DFT results

According to r2SCAN meta-GGA, monoclinic NpMn2Li3Se6 (C2/m, no. 12) has a ⟨q_Bader⟩(Li) of 0.90 e, a ⟨q_Bader⟩(Mn) of 1.21 e, a ⟨q_Bader⟩(Np) of 1.89 e and a ⟨q_Bader⟩(Se) of -1.17 e. At the r2SCAN meta-GGA level, tetragonal Ag3Y2 (I4/mmm, no. 139) shows a ⟨q_Bader⟩(Y) of 1.63 e and a ⟨q_Bader⟩(Ag) of -1.09 e. At the r2SCAN meta-GGA level, monoclinic Zn2Y4S (C2/m, no. 12) shows a ⟨q_Bader⟩(Y) of 1.38 e, a ⟨q_Bader⟩(Zn) of -1.85 e and a ⟨q_Bader⟩(S) of -1.82 e. At the r2SCAN meta-GGA level, rhombohedral Ga4ZnPt2 (R-3m, no. 166) shows a ⟨q_Bader⟩(Pt) of -1.32 e, a ⟨q_Bader⟩(Zn) of 0.30 e and a ⟨q_Bader⟩(Ga) of 0.58 e. At the r2SCAN+U level, rhombohedral Mo3K2CsF12 (R-3m, no. 166) shows a ⟨q_Bader⟩(Cs) of 0.93 e, a ⟨q_Bader⟩(K) of 0.93 e, a ⟨q_Bader⟩(Mo) of 2.18 e and a ⟨q_Bader⟩(F) of -0.78 e. According to r2SCAN+U, tetragonal VMnMg6O8 (P4/mmm, no. 123) has a ⟨q_Bader⟩(Mg) of 1.75 e, a ⟨q_Bader⟩(Mn) of 1.46 e, a ⟨q_Bader⟩(V) of 1.47 e and a ⟨q_Bader⟩(O) of -1.68 e. At the r2SCAN meta-GGA level, cubic ZrSr2GeO6 (Fm-3m, no. 225) shows a ⟨q_Bader⟩(Sr) of 1.63 e, a ⟨q_Bader⟩(Zr) of 2.62 e, a ⟨q_Bader⟩(Ge) of 2.57 e and a ⟨q_Bader⟩(O) of -1.41 e. According to r2SCAN meta-GGA, hexagonal In2CrZr6 (P-62m, no. 189) has a ⟨q_Bader⟩(Zr) of 0.81 e, a ⟨q_Bader⟩(Cr) of -1.73 e and a ⟨q_Bader⟩(In) of -1.57 e. At the r2SCAN+rVV10 level, rhombohedral PdLa8As3Te4 (R-3m, no. 166) shows a ⟨q_Bader⟩(La) of 1.57 e, a ⟨q_Bader⟩(Pd) of -1.78 e, a ⟨q_Bader⟩(As) of -1.80 e and a ⟨q_Bader⟩(Te) of -1.35 e. At the r2SCAN meta-GGA level, orthorhombic Zn3AuCa4 (Pmm2, no. 25) shows a ⟨q_Bader⟩(Ca) of 1.33 e, a ⟨q_Bader⟩(Au) of -1.77 e and a ⟨q_Bader⟩(Zn) of -1.18 e. According to r2SCAN meta-GGA, orthorhombic Au6TiMg5 (Immm, no. 71) has a ⟨q_Bader⟩(Mg) of 1.62 e, a ⟨q_Bader⟩(Ti) of 1.55 e and a ⟨q_Bader⟩(Au) of -1.61 e. At the r2SCAN+rVV10 level, monoclinic Au4Ba3Sb2 (C2/m, no. 12) shows a ⟨q_Bader⟩(Ba) of 1.36 e, a ⟨q_Bader⟩(Au) of -0.74 e and a ⟨q_Bader⟩(Sb) of -0.57 e.